Pd4Cu5Si (space group P-1) | r2SCAN | formation enthalpy -0.25 eV atom⁻¹
RuCuCs$_{2}$Cl$_{6}$ (space group P$\bar{3}$m1), Mössbauer hyperfine parameters of 99Ru | r2SCAN+rVV10 | ruthenium isomer shift referenced to metallic ruthenium -0.72 mm/s | Mössbauer quadrupole coupling of ruthenium 1.18 mm/s | EFG tensor eigenvalue V$_{zz}$ for Ru 15.2 ×10²¹ V/m² | asymmetry parameter η of the Ru EFG tensor 0.00
ZnNiCe (space group P$\bar{6}$2m) | r2SCAN | dip position in the reflection spectrum 510 nm | dip reflectivity R$_{dip}$ 52 %
Au$_{2}$AgSc$_{3}$ (space group P4/mmm) | r2SCAN | L* (CIELAB colour) 64 | CIE a* 17 | color parameter b* 2 | chroma C* 17
C6H2CaO4S (space group Pbcm) | r2SCAN+rVV10 | shear modulus G 15.0 GPa | Young's modulus (Y) 41.1 GPa | Poisson coefficient 0.37 | crystal density 2.12 g/cm3 | K 45.3 GPa | Ranganathan–Ostoja-Starzewski anisotropy index 2.3
C$_{12}$H$_{18}$MoN$_{4}$O$_{4}$ (space group Cc) | r2SCAN+rVV10 | m*$_{h}$,a 2.6 m_0 | hole effective mass along [010] 8.6 m_0
Pd$_{9}$Nb$_{2}$Mg (space group P4/mmm) | r2SCAN | volume-normalized absorption cross section of a small nanosphere in water (400–700 nm) 8.7 μm²/μm³ | volume-normalized absorption cross section of a small nanosphere in water (700–1350 nm) 2.2 μm²/μm³
La3Zr2TaN6 (space group C2/m) | HSE06 | theoretical band gap E$_{g}$ 0.00 eV
YScSi2O7 (space group C2) | r2SCAN | EFG tensor eigenvalue V$_{zz}$ for Y 13.4 ×10²¹ V/m² | asymmetry parameter η of the Y EFG tensor 0.56 | EFG tensor eigenvalue V$_{zz}$ for Sc -2.80 ×10²¹ V/m² | asymmetry parameter η of the Sc EFG tensor 0.81 | magnitude of C$_{Q}$(Sc) 14.9 MHz | maximum scandium nuclear quadrupole resonance (NQR) frequency 2.96 MHz
Au$_{4}$Ag$_{3}$Pd$_{2}$ (space group C2/m) | r2SCAN | plasma energy 6.44 eV | rms Fermi velocity ⟨v_F²⟩^(1/2) 9.71 ×10⁵ m/s | ρ·λ 11.9 ×10⁻¹⁶ Ω m² | minimum plasma frequency 6.19 eV | ω$_{p}$,max 6.66 eV | resistivity × MFP along the best axis 11.3 ×10⁻¹⁶ Ω m²
NbVCr (space group Imma) | r2SCAN | avg. Bader vol. (Nb) 15.9 Å^3 | avg. Bader vol. (V) 12.6 Å^3 | avg. Bader vol. (Cr) 14.8 Å^3
V$_{3}$RhS$_{6}$ (space group P$\bar{1}$) | r2SCAN | mean atoms-in-molecules (AIM) charge on Rh 0.56 e | mean atoms-in-molecules (AIM) charge on V 1.53 e | mean atoms-in-molecules (AIM) charge on S -0.86 e
Rb3Mn2Cl7 (space group I4/mmm) | r2SCAN+U+rVV10 | VB1–VB2 splitting in the spin channel of the VBM 0.00 eV
TcAcNa$_{2}$N$_{4}$ (space group Pmn2$_{1}$) | r2SCAN | electron effective mass m* 2.10 m_0
Mn$_{2}$TlCsCl$_{6}$ (space group C2/c) | r2SCAN+U+rVV10 | hole effective mass at 16° from the a axis 3.4 m_0 | hole effective mass along [010] 9.2 m_0 | hole effective mass at 16° from the c* axis 11 m_0
RhIr3 (space group I4/mmm) | r2SCAN | mean atoms-in-molecules (AIM) charge on Rh 0.14 e | mean atoms-in-molecules (AIM) charge on Ir -0.05 e
Cr$_{4}$TaTi (space group F$\bar{4}$3m) | r2SCAN | bulk modulus B$_{0}$ 236 GPa
Cd$_{3}$AgK$_{4}$F$_{12}$ (space group Im$\bar{3}$m) | r2SCAN | EFG tensor eigenvalue V$_{zz}$ for K 0.25 ×10²¹ V/m² | asymmetry parameter η of the K EFG tensor 0.98 | magnitude of C$_{Q}$(K) 0.367 MHz | maximum potassium nuclear quadrupole resonance (NQR) frequency 0.211 MHz | EFG tensor eigenvalue V$_{zz}$ for Ag 27.3 ×10²¹ V/m² | asymmetry parameter η of the Ag EFG tensor 0.00
AlSeCl$_{7}$ (space group P1) | r2SCAN+rVV10 | shear modulus G 7.7 GPa | Young's modulus (Y) 19.3 GPa | Poisson coefficient 0.25 | crystal density 2.47 g/cm3 | K 12.7 GPa | Ranganathan–Ostoja-Starzewski anisotropy index 0.11
IrYGe (space group P4/nmm) | r2SCAN | ρλ figure of merit along the worst transport axis 27.9 ×10⁻¹⁶ Ω m²
ZnPd$_{8}$P$_{2}$ (space group C2/m) | r2SCAN | imaginary part of the interband dielectric function at 0.5 eV 90 | imaginary part of the interband dielectric function at 0.75 eV 55 | imaginary part of the interband dielectric function at 1 eV 36 | imaginary part of the interband dielectric function at 1.25 eV 27 | imaginary part of the interband dielectric function at 1.5 eV 23 | imaginary part of the interband dielectric function at 2 eV 17
RuCaRbCl$_{6}$ (space group P312) | r2SCAN+rVV10 | energy above hull (E$_{hull}$) 69 meV per atom | cohesive energy (E$_{coh}$) 3.74 eV atom⁻¹ | crystal density 2.69 g/cm3
AlZn$_{2}$Pd$_{3}$Zr$_{3}$ (space group Amm2) | r2SCAN | number of electrons in occupied 3p states per Al atom 2.5 | barycentre of the filled part of the Al 3p band referenced to the Fermi energy -2.82 eV
Sn$_{2}$CsBr$_{5}$ (space group I4/mcm) | r2SCAN+rVV10 | valence-band separation E$_{v1}$ − E$_{v2}$ 0.00 eV
Sn$_{3}$Sc$_{10}$Te$_{3}$ (space group P$\bar{6}$2m) | r2SCAN | shear modulus G 44.4 GPa | Young's modulus (Y) 111 GPa | Poisson coefficient 0.25 | crystal density 5.35 g/cm3 | K 73.6 GPa | Ranganathan–Ostoja-Starzewski anisotropy index 0.15
Fe$_{3}$Mn (space group P6$_{3}$/mmc) | r2SCAN | reflectance at 450 nm 60 % | reflectance at 550 nm 61 % | reflectance at 633 nm 61 % | reflectance at 650 nm 61 %
CoIr2Zn (space group R3m) | r2SCAN | real dielectric function ε$_{1}$(633 nm) -9.2 | optical dielectric constant (imaginary part, 633 nm) 29
InLa$_{6}$Sb (space group P4/mmm) | r2SCAN | volume-normalized absorption cross section of a small nanosphere in water (400–700 nm) 21 μm²/μm³ | volume-normalized absorption cross section of a small nanosphere in water (700–1350 nm) 3.7 μm²/μm³
PdNiLa$_{2}$Ge$_{2}$ (space group P$\bar{6}$m2) | r2SCAN | real dielectric function ε$_{1}$(633 nm) -2.6 | optical dielectric constant (imaginary part, 633 nm) 9.1
TlCuHfSe3 (space group Cmcm) | r2SCAN | mean atoms-in-molecules (AIM) charge on Tl 0.64 e | mean atoms-in-molecules (AIM) charge on Cu 0.33 e | mean atoms-in-molecules (AIM) charge on Hf 2.08 e | mean atoms-in-molecules (AIM) charge on Se -1.02 e
CuGe3As4 (space group Pmn21) | r2SCAN | number of electrons in occupied 3d states per Cu atom 9.7 | barycentre of the filled part of the Cu 3d band referenced to the Fermi energy -3.30 eV | number of electrons in occupied 4s states per Ge atom 1.4 | barycentre of the filled part of the Ge 4s band referenced to the Fermi energy -9.83 eV | number of electrons in occupied 4p states per Ge atom 2.4 | number of electrons in occupied 4s states per As atom 1.6
CoFe$_{2}$V$_{3}$P$_{6}$O$_{24}$ (space group P1) | r2SCAN+U | mean atoms-in-molecules (AIM) charge on Co 1.53 e | mean atoms-in-molecules (AIM) charge on Fe 1.59 e | mean atoms-in-molecules (AIM) charge on V 2.32 e | mean atoms-in-molecules (AIM) charge on P 3.90 e | mean atoms-in-molecules (AIM) charge on O -1.46 e